{"formula": "Cs3P6N11", "sg": "P4132", "xc": "HSE06", "computed minimum direct band gap [eV]": 5.49, "computed band gap in the presence of spin-orbit coupling [eV]": 5.49}
{"formula": "CrZrO4", "sg": "P1, No. 1", "xc": "r2SCAN+U", "hydrostatic pressure coefficient of the energy gap [meV/GPa]": -0.8, "computed volume deformation potential of the band gap a_V [eV]": 0.17, "computed logarithmic volume derivative of the minimum direct bandgap [eV]": 0.21, "logarithmic volume derivative of the magnetic moment": 0.46, "bulk modulus [GPa]": 206}
{"formula": "ordered Hf0.75Ti0.25P", "sg": "P3m1, No. 156", "xc": "r2SCAN", "hyperbolic bandwidth [eV]": 0.00, "mean imaginary dielectric constant ε₂ due to interband transitions at wavelengths of 800 to 2500 nm": 36}
{"formula": "C20H10La2O18", "sg": "P-1, No. 2", "xc": "r2SCAN+rVV10", "24 component of the elastic stiffness tensor in Voigt notation [GPa]": -19.9, "25 component of the elastic stiffness tensor in Voigt notation [GPa]": 5.5, "26 component of the elastic stiffness tensor in Voigt notation [GPa]": -10.6, "34 component of the elastic stiffness tensor in Voigt notation [GPa]": -4.5, "35 component of the elastic stiffness tensor in Voigt notation [GPa]": -0.9, "36 component of the elastic stiffness tensor in Voigt notation [GPa]": -5.2}
{"formula": "Cu3Ni4NbO12", "sg": "Im-3, No. 204", "xc": "r2SCAN+U", "net spin moment [μ_B/atom]": 0.30}
{"formula": "Tl2NiI6", "sg": "C2/m, No. 12", "xc": "r2SCAN", "mean sphere-integrated spin moment per Ni atom [Bohr magnetons]": 0.41}
{"formula": "Tl2TcCl4F2", "sg": "C2/m, No. 12", "xc": "r2SCAN+rVV10", "energy above the ground-state hull [meV/atom]": 30, "atomization energy per atom [eV per atom]": 3.62, "density [g/cm^3]": 5.63, "ΔE_f with SOC [eV per atom]": -1.534}
{"formula": "Rb2Ca3Br8", "sg": "C2/m", "xc": "r2SCAN+rVV10", "minimum Ca–Br interatomic distance [angstrom]": 2.85, "minimum Rb–Br interatomic distance [angstrom]": 3.35}
{"formula": "Sr4BiPO", "sg": "I4mm, No. 107", "xc": "r2SCAN with spin–orbit coupling", "valence-band spin splitting Δ_v [meV]": 0.00, "CB spin splitting [meV]": 0.00}
{"formula": "Tb3ReB7", "sg": "Cmcm, No. 63", "xc": "r2SCAN", "N_5d(E_F) of Tb in states/(eV·Tb atom)": 0.42, "N_5d(E_F) of Re in states/(eV·Re atom)": 1.04, "N_2p(E_F) of B in states/(eV·B atom)": 0.14}
{"formula": "Bi(SO3)F", "sg": "P2_1/m, No. 11", "xc": "r2SCAN", "band gap E_g neglecting spin-orbit coupling (r2SCAN) [eV]": 3.83}
{"formula": "Pd4Cu3Ag", "sg": "P4/mmm, No. 123", "xc": "r2SCAN", "density of electronic states at ε_F [per eV per atom]": 0.38}
{"formula": "La8Ge5Sb", "sg": "I-4, No. 82", "xc": "r2SCAN", "16 component of the elastic stiffness tensor in Voigt notation [GPa]": 2.3}
{"formula": "Zn2MnNpO6", "sg": "R-3", "xc": "r2SCAN+U", "mean atomic volume [Å3/atom]": 12.0}
{"formula": "SrPbTe2", "sg": "R-3m, No. 166", "xc": "r2SCAN+rVV10", "computed VBM–CBM gap [eV]": 1.94}
{"formula": "Mn5Si3", "sg": "I4/mcm, No. 140", "xc": "r2SCAN", "logarithmic volume derivative of the magnetic moment": 1.08, "bulk modulus [GPa]": 120}
{"formula": "Ti2PdIn", "sg": "P4/mmm, No. 123", "xc": "r2SCAN", "average QTAIM atomic volume of Ti [Å³]": 12.4, "average QTAIM atomic volume of Pd [Å³]": 22.8, "average QTAIM atomic volume of In [Å³]": 21.4}
{"formula": "MnPdAu4", "sg": "C2/m, No. 12", "xc": "r2SCAN", "magnitude of the Mn spin magnetic moment with spin-orbit coupling [Bohr magnetons]": 4.30}
{"formula": "Ni2Rh5", "sg": "I4/mmm, No. 139", "xc": "r2SCAN", "μ_0M_s [T]": 0.39, "spin polarization ratio at the Fermi level [%]": -13}
{"formula": "SrPd4In", "sg": "F-43m, No. 216", "xc": "r2SCAN", "mean net atomic charge of Sr from Bader analysis [e]": 1.33, "mean net atomic charge of Pd from Bader analysis [e]": -0.44, "mean net atomic charge of In from Bader analysis [e]": 0.44}
{"formula": "Rb2PuCl6", "sg": "Cmc2_1, No. 36", "xc": "r2SCAN+U", "magnetic moment at the Pu site [Bohr magnetons]": 3.86}
{"formula": "TlSrAsS4", "sg": "P2_1/m, No. 11", "xc": "r2SCAN+rVV10", "formation energy [eV per atom]": -0.93}
{"formula": "Ta3Nb4Mo", "sg": "P4/mmm, No. 123", "xc": "r2SCAN", "11 component of the elastic stiffness tensor in Voigt notation [GPa]": 287, "12 component of the elastic stiffness tensor in Voigt notation [GPa]": 151, "13 component of the elastic stiffness tensor in Voigt notation [GPa]": 150, "33 component of the elastic stiffness tensor in Voigt notation [GPa]": 276, "44 component of the elastic stiffness tensor in Voigt notation [GPa]": 38.4, "66 component of the elastic stiffness tensor in Voigt notation [GPa]": 38.3}
{"formula": "BiRuSbO6", "sg": "P-31c, No. 163", "xc": "r2SCAN", "effective mass of conduction electrons within the a–b plane [m_e]": 5.5, "m_e*[001] [m_e]": 43}